crystal, space group, case, theory, result
SrS₃, Aea2, in the unit cell of BaS₃, DFT-r2SCAN, wavenumber of the lowest-lying optical phonon at the Brillouin zone centre (negative if imaginary) 20.55 cm-1
TaTiSi₂C₄, P3m1, -, DFT-PBEsol, elastic stiffness constant C33 361.8 GPa; elastic stiffness constant C44 42.61 GPa; ν_H 0.327; v_L (polycrystal) 7.248 km s⁻¹; isotropic aggregate V_S 3.678 km s⁻¹; Debye temperature from elastic constants 537.5 K
InGe₂Te₃, P3̄m1, -, DFT-r2SCAN, "DOS within ~0.2 eV of E_F 0.319 states/eV per atom; ħω_p (directional average) 4.169 eV; intraband plasma frequency ω_p (E ∥ ab) 3.990 eV; intraband plasma energy for polarisation parallel to the c axis 4.506 eV; bulk resistivity × MFP, directional mean 22.57 10⁻¹⁶ Ω m²; product of resistivity and electron mean free path in the ab plane 24.47 10⁻¹⁶ Ω m²"
CsTlCu₂Br₃Cl, P1, -, DFT-PBEsol, directional harmonic mean hole mass ⟨1/m_h*⟩⁻¹ 2.509 m₀; G_VRH 3.45 GPa; E_VRH 9.21 GPa; highest Gamma-point phonon wavenumber of the calculated cell 363.1 cm-1; alloy formation enthalpy from the I222 parent compounds CsTlCu₂Cl₄ and CsTlCu₂Br₄ -2.056 meV per atom; ν_H 0.335
SrAl₂Te₄, I422, -, DFT-PBEsol, cell volume per atom 32 Å³/atom
Nb₃W₅, C2, -, DFT-r2SCAN, resistivity ρ at 300 K 5 micro-ohm cm
Ag₄S₃O₃, P1, -, DFT-r2SCAN, formation enthalpy 0.1 eV/atom
RhPdZnAl, P4mm, at 12 gigapascals, HISS, wavenumber of the lowest-lying optical phonon at the Brillouin zone centre (negative if imaginary) 143.5 cm-1